SrBPO5 (P3121), (21-30) surface, ending in O (out of BO2) over O (out of BO3), SrPO2 (out of Sr2BP2O2), O, SrP (out of SrPO), BO (out of BO2), O, 2 O (out of 3 O), O, BO3, SrBPO2 (out of Sr2BP2O2), O, SrP (out of SrPO) and BO2, from the bulk band edges
functional: HSE06
ionization energy: 8.27 eV

In2S3 (R-3c), Cl on S's site, in the growth that favours it most
functional: r2SCAN with HSE06 band edges
remark: further charges may be stable
formation energy with the Fermi level at midgap: -0.67 eV

Ti<sub>4</sub>GeSi<sub>7</sub> (P-1, No. 2), isolated As solute atom
functional: r2SCAN
remark: it replaces Ge
solution energy at the solubility limit: 0.76 eV
volume change of the host lattice: 0.4 Å³ per solute atom

half-Heusler VRuSb(111) surface, Sb termination above Ru, from the bulk band edges
functional: r2SCAN
conduction band minimum below the vacuum level: 4.44 eV

CrVO4-type InPO4 (Cmcm), C on O's site, site 8f at 0 0.25 0.06, in the growth that favours it most
functional: r2SCAN with HSE06 band edges
formation energy with the Fermi level at midgap: 3.59 eV

Nb<sub>3</sub>TeI<sub>3</sub>Cl<sub>4</sub> (P3m1, No. 156)
functional: r2SCAN+rVV10
formation energy from the elements: -1.13 eV atom⁻¹

CsCl-type IrGa (Pm-3m), (100) surface, ending in half a plane of Ga over Ir
functional: r2SCAN
workfunction: 4.41 eV

Sc<sub>8</sub>As<sub>4</sub>Se<sub>3</sub>(001) surface (C2/m, No. 12), Sc<sub>4</sub>As<sub>3</sub> termination above Sc<sub>4</sub>AsSe<sub>3</sub>
functional: r2SCAN
workfunction: 3.48 eV

Ba<sub>2</sub>TiNbO<sub>6</sub>(111) surface (Fm-3m, No. 225), a half-occupied layer of Ti termination above BaO<sub>3</sub>
functional: r2SCAN
outward shift δz of outer Ti atoms with respect to mid-slab: -0.39 Å

Cs<sub>3</sub>NaPb<sub>4</sub>(010) surface (Cmcm, No. 63), Cs termination above 2 Pb, from the bulk band edges
functional: HSE06
conduction band minimum below the vacuum level: 1.32 eV

AlAs (F-43m), Fe migration by the interstitial mechanism, zinc-blende, charge 0, unpaired electrons: 2
functional: HSE06
migration barrier in all three dimensions: 0.65 eV

Cd<sub>3</sub>BeS<sub>4</sub> (I-42m, No. 121), sulfur monovacancy (V<sub>S</sub>)
functional: HSE06
E(2+/0) - E<sub>VBM</sub>: 1.33 eV
E<sub>CBM</sub> - E(2+/0): 1.38 eV

K<sub>2</sub>Zn(H<sub>2</sub>P<sub>2</sub>O<sub>7</sub>)<sub>2</sub>·2H<sub>2</sub>O (P-1, No. 2), self-localized hole
functional: r2SCAN
self-trapping energy E<sub>ST</sub>: 1.34 eV
trap level above the valence band edge: 3.12 eV
distortion energy E<sub>dist</sub>: 1.78 eV

Rb2AgCl3 (Pnma), (101) surface, ending in Rb over Cl, Cl and Cl
functional: r2SCAN+rVV10
energy of filled surface states above the top of the valence band: 0.22 eV
mean of the two principal surface stresses (tension positive): -0.1 N/m

Lu3B5O12 (Pmna), C on O's site, site 4g at 0.25 0.66 0.25
functional: HSE06
remark: further charges may be stable
E(0/−) - E<sub>VBM</sub>: 2.71 eV
E<sub>CBM</sub> - E(0/−): 4.46 eV
E(−/2−) - E<sub>VBM</sub>: 4.48 eV
E<sub>CBM</sub> - E(−/2−): 2.69 eV

Tl<sub>2</sub>TiO<sub>3</sub>(100) surface (Pnma, No. 62), O termination above TlO
functional: r2SCAN
outward shift δz of outer O atoms with respect to mid-slab: -0.12 Å

NbRuRhCu (Pmmm)
functional: r2SCAN
formation energy from the elements: -0.26 eV atom⁻¹

Ba4Zr3O10 (I4/mmm), Nb on Zr's site, site 2a at 0 0 0
functional: DD-RSH-CAM
remark: further charges may be stable
E(+/0) - E<sub>VBM</sub>: 4.51 eV
E<sub>CBM</sub> - E(+/0): 1.39 eV
E(0/−) - E<sub>VBM</sub>: 5.16 eV
E<sub>CBM</sub> - E(0/−): 0.74 eV
E(−/2−) - E<sub>VBM</sub>: 5.61 eV
E<sub>CBM</sub> - E(−/2−): 0.29 eV

Mg<sub>3</sub>HgSe<sub>4</sub> (Pmn2<sub>1</sub>, No. 31), fluorine substituting for selenium (F<sub>Se</sub>), site multiplicity 4, Wyckoff letter b, coordinates 0.24, 0.34, 0.87
functional: r2SCAN+rVV10 with HSE06 band edges
remark: further charges may be stable
E(+/−) - E<sub>VBM</sub>: 1.80 eV
E<sub>CBM</sub> - E(+/−): 0.77 eV

HgCdS<sub>2</sub> (Pmn2<sub>1</sub>, No. 31), cadmium monovacancy (V<sub>Cd</sub>), in the growth environment that most promotes this defect
functional: r2SCAN+rVV10 with HSE06 band edges
formation energy with the Fermi level at midgap: 1.77 eV

rutile (titanium dioxide), platinum substituting for titanium (Pt<sub>Ti</sub>)
functional: DD-RSH-CAM
ZPL (e⁻ capture at q = +1): 3.10 eV
d<sub>FC</sub> (electron capture, initial charge state +1): 1.13 eV
mean phonon energy ħω for electron capture at q = +1: 63 meV
lower bound on the Huang–Rhys factor S for electron capture in charge state +1: 17.9
classical barrier height E<sub>b</sub> for radiationless electron capture at defect charge +1: 0.86 eV
luminescence band maximum for radiative capture of an electron by the defect with charge +1: 1.97 eV

AgCuCdSiTe<sub>4</sub> (I-4, No. 82), silver-on-cadmium antisite defect (Ag<sub>Cd</sub>), in the growth environment that most promotes this defect
functional: r2SCAN+rVV10 with HSE06 band edges
formation energy with the Fermi level at midgap: -0.12 eV

beta-Ga2O3 (C2/m), Be on Ga's site next to F on O's site
functional: r2SCAN
E(d = 3.3 Å) − E(nearest pair) for q = 0 (lowest found): 0.74 eV
E(d = 3.55 Å) − E(nearest pair) for q = 0 (lowest found): 0.78 eV
E(d = 4.29 Å) − E(nearest pair) for q = 0 (lowest found): 0.70 eV
E(d = 4.49 Å) − E(nearest pair) for q = 0 (lowest found): 0.82 eV

Th2Pd2In (P4/mbm), (110) surface, ending in Th over 2 In and, on the other side, ending in Pd over Th2Pd2
functional: r2SCAN
mean E<sub>surf</sub>: 1.38 J/m^2
average isotropic surface stress (positive = tensile): 1.4 N/m